{"formula": "Ag₄GaSn", "sg": "C2/m, no. 12", "case": "neutral Bᵢ, periodic cell with 24 atoms", "xc": "DFT (LDA)", "density of states within about 0.4 eV of the Fermi energy [states/eV per atom]": 0.298}
{"formula": "La6As2P3S", "sg": "P-1", "xc": "DFT (PBEsol)", "density of states within about 0.4 eV of the Fermi energy [states/eV per atom]": 0.217}
{"formula": "SrPdIn4", "sg": "P21/m", "case": "La substituting for Sr, 1 in 4", "xc": "hybrid DFT (HSE06)", "density of states within about 0.4 eV of the Fermi energy [states/eV per atom]": 0.321}
{"formula": "MnHfAs₂", "sg": "P3̄m1, no. 164", "case": "Sb_As (next to 3 Hf and 3 Mn), 1 of 16 replaced", "xc": "DFT (r2SCAN)", "density of states within about 0.4 eV of the Fermi energy [states/eV per atom]": 0.330, "spin polarisation near the Fermi level [%]": 3.46, "M_tot per cell [Bohr magnetons]": 33, "maximum atom-resolved spin moment [Bohr magnetons]": 4.166}
{"formula": "ThSi2-type YSi2", "case": "Mn substituting for Y, 1 in 10", "xc": "DFT (LDA)", "density of states within about 0.4 eV of the Fermi energy [states/eV per atom]": 0.480, "spin polarisation near the Fermi level [%]": -6.67, "M_tot per cell [Bohr magnetons]": 3.355, "maximum atom-resolved spin moment [Bohr magnetons]": 3.119}
{"formula": "Sn2Pt3S3Se7", "sg": "P3m1", "case": "neutral Se vacancy (site 3 of 7), 45-atom cell", "xc": "r2SCAN+rVV10", "density of states within about 0.4 eV of the Fermi energy [states/eV per atom]": 0.125}
{"formula": "Ca₂Pt₃Sb", "sg": "R3̄m, no. 166", "case": "neutral Sb_Pt, periodic cell with 24 atoms", "xc": "optB88-vdW", "density of states within about 0.4 eV of the Fermi energy [states/eV per atom]": 0.403}
{"formula": "Ba₂Al₇Ge", "sg": "P4̄m2, no. 115", "case": "neutral V_Al (site 4 of 5), periodic cell with 40 atoms", "xc": "DFT (PBEsol)", "density of states within about 0.4 eV of the Fermi energy [states/eV per atom]": 0.321}
{"formula": "CoNi4O8", "sg": "C2/m", "case": "Pd substituting for Ni (site 3 of 3), 1 in 8", "xc": "DFT (PBEsol)", "remark": "doubtful: the cell isn't fully relaxed", "density of states within about 0.4 eV of the Fermi energy [states/eV per atom]": 0.570, "spin polarisation near the Fermi level [%]": -23.96, "M_tot per cell [Bohr magnetons]": 1.465, "maximum atom-resolved spin moment [Bohr magnetons]": 1.159}
{"formula": "La3InO3", "sg": "C2/m", "case": "neutral O interstitial, 28-atom cell", "xc": "DFT (r2SCAN)", "remark": "doubtful: the cell may not be fully relaxed", "density of states within about 0.4 eV of the Fermi energy [states/eV per atom]": 0.343}
{"formula": "aluminium", "sg": "I4/mmm, no. 139", "case": "Ir_Al, doped with 3.12% iridium", "xc": "vdW-DF-cx", "density of states within about 0.4 eV of the Fermi energy [states/eV per atom]": 0.394}
{"formula": "Rh3Sn4", "sg": "R-3m", "case": "Cu substituting for Rh (next to 2 Rh and 6 Sn), 1 in 12", "xc": "DFT (PBEsol)", "density of states within about 0.4 eV of the Fermi energy [states/eV per atom]": 0.420}
{"formula": "γ-MoC", "sg": "P-6m2", "case": "Na substituting for Mo, 1 in 18", "xc": "vdW-DF3-opt2", "density of states within about 0.4 eV of the Fermi energy [states/eV per atom]": 0.326}
{"formula": "BaMgZn₂Ga₂", "sg": "P3̄m1, no. 164", "case": "neutral V_Ba, periodic cell with 24 atoms", "xc": "DFT (r2SCAN)", "density of states within about 0.4 eV of the Fermi energy [states/eV per atom]": 0.389}
{"formula": "Hf₃Te₂", "sg": "I4/mmm, no. 139", "case": "Ta_Hf (13-fold site), 1 of 15 replaced", "xc": "optB88-vdW", "density of states within about 0.4 eV of the Fermi energy [states/eV per atom]": 0.583}
{"formula": "Ag2CuSn", "sg": "P4/mmm", "case": "neutral Cu vacancy, 32-atom cell", "xc": "DFT (r2SCAN)", "density of states within about 0.4 eV of the Fermi energy [states/eV per atom]": 0.292}